r2SCAN meta-GGA predicts that interstitial Co (Coᵢ) diffusion in Si (charge state +1, unpaired electrons: 2) has a migration barrier (in all three dimensions) of 0.63 eV. r2SCAN on a learned potential's paths predicts that migration of the O vacancy in rutile GeO₂ (ion charge: -2, path: the easiest) has a migration barrier of 1.68 eV. RPA+ on r2SCAN's orbitals predicts that interstitial Al (Alᵢ) diffusion in Si₃N₄ (β-phase, charge state +3) (remark: this method missed its lab check) has a migration barrier (along [0 0 1]) of 0.27 eV. RPA+ on HSE06's orbitals predicts that interstitial Au (Auᵢ) diffusion in C (diamond-cubic, charge state +1) has a migration barrier (in all three dimensions) of 5.07 eV. RPA+ on HSE06's orbitals predicts that interstitial Co (Coᵢ) diffusion in Si₂N₂O (orthorhombic, charge state +1, unpaired electrons: 2) (remark: this method missed its lab check) has a migration barrier (along [0 0 1]) of 0.35 eV. HSE06 hybrid DFT predicts that interstitial Li (Liᵢ) diffusion in ZnTe (charge state +1) (remark: this method missed its lab check) has a migration barrier (in all three dimensions) of 0.34 eV. HSE06 hybrid DFT gives the F–vacancy pair moving on the O sublattice in HfSiO₄ in I4₁/amd (zircon-type, charge state +1) a migration barrier (in all three dimensions) of 4.30 eV and a top of the highest hop in which the guest moves of 4.17 eV. HSE06 hybrid DFT gives interstitial Au (Auᵢ) diffusion in BAs (zinc-blende, charge state +1) (remark: this method missed its lab check) a migration barrier (in all three dimensions) of 0.74 eV. HSE06 hybrid DFT gives the Nb–vacancy pair moving on the Zr sublattice in ZrO₂ (monoclinic, charge state -3) (remark: this method missed its lab check) a migration barrier (along [0 0 1]) of 3.19 eV. r2SCAN on a learned potential's paths predicts that interstitial Ag (Agᵢ) diffusion in AgMg₂AlS₄ in I4̄2m (ion charge: 1, path: the easiest) has a migration barrier of 0.21 eV. HSE06 hybrid DFT predicts that the Cl–vacancy pair moving on the O sublattice in La₂O₃ in P3̄m1 (hexagonal, charge state +1) (remark: If the spin changes on the way, to 2 unpaired electrons, the barrier in r2SCAN could be as low as 2.40 eV; If the spin changes on the way, to 2 unpaired electrons, the barrier in HSE06 could be as low as 2.57 eV) has a migration barrier (within the (0 0 1) plane) of 2.71 eV and a top of the highest hop in which the guest moves of 2.54 eV. HSE06 on a learned potential's paths predicts that migration of the Ca vacancy in CF-type CaAl₂O₄ (ion charge: 2, path: the easiest) has a migration barrier of 1.08 eV. r2SCAN on a learned potential's paths gives Pb migration by the interstitial mechanism in Pb2ZrTiO6 in I4mm (charge: 2, path: the easiest) a migration barrier of 0.02 eV. r2SCAN meta-GGA predicts that interstitial C (Cᵢ) diffusion in TiO₂ in P4₂/mnm (rutile, charge state +4) has a migration barrier (along [0 0 1]) of 0.85 eV and a upper bound on the migration barrier (in all three dimensions) of 1.96 eV. HSE06 hybrid DFT gives interstitial Ta (Taᵢ) diffusion in BN in F4̄3m (zinc-blende, charge state +2, unpaired electrons: 1) a migration barrier (in all three dimensions) of 2.32 eV. RPA+ on HSE06's orbitals gives K migration by the interstitial mechanism in CdTe (zinc-blende, charge +1) (remark: this method missed its lab check) a migration barrier (in all three dimensions) of 0.95 eV.